[RPBE on rescaled rev-vdW-DF2 geometries] Si in place of one W atom 1.5 Å below the W(100) surface (remark: the same calculation in rev-vdW-DF2 missed its lab check on pure metals): substitution energy E_sub (Si on the W site, elemental solid reference states) = 0.45 eV, impurity segregation energy, E(this site) − E(same site type 4.6 Å deep) = -0.44 eV
[DD-RSH-CAM] CuAu-ordered GaAlAs2 (P-4m2, #115), Mo dopant on a Ga site (Mo_Ga), alloy with an ordered atomic arrangement: ZPL of the conduction-band-to-defect transition (initial charge state +1) = 1.04 eV, relaxation energy for electron capture in charge state +1 = 0.21 eV, mean phonon energy of the q → q − 1 electron-capture transition with q = +1 = 26 meV, lower bound on the Huang–Rhys factor S for electron capture in charge state +1 = 8.0, classical barrier for electron capture by multiphonon emission at a center of charge +1 = 0.81 eV, photoluminescence peak energy for radiative recombination of a conduction-band electron with the defect in charge state +1 = 0.82 eV